a structurally rearranged OH-functionalized amorphous InGaZnO4 surface following OH-to-F ligand exchange at 6.9 nm⁻² (1.16 nm² surface cell) was studied in r2SCAN+rVV10 (remark: one patch of a glass that a learned potential made), where its mean Bader charge before modification of surface In bonded to 1 F of the added atoms equals 1.96 e, its mean net atomic charge (Bader) after modification, surface In with 1 added F neighbors equals 1.99 e, its avg. In-O back bond length, surface before modification, intact bonds, surface In with 1 added F equals 2.175 angstrom and its mean d(In–O) of intact back bonds, post-modification, surface In with 1 added F equals 2.148 angstrom. BF3 on Si-CH3-terminated α-cristobalite SiO2(101) (4.9 Si-CH3 per nm²) (intact molecule, surface coverage 0.61 nm^-2) was studied in HSE06-D3//r2SCAN+rVV10 (remark: not checked against measurements), where its binding energy to the surface (negative if bound) equals -0.16 eV. Within RPBE//rev-vdW-DF2, the reaction CHOH* → COH* + H* on Ru(10-11) (remark: the top lies below the separated reactants or products) is found to have an activation barrier relative to the adsorbed reactant of -0.02 eV.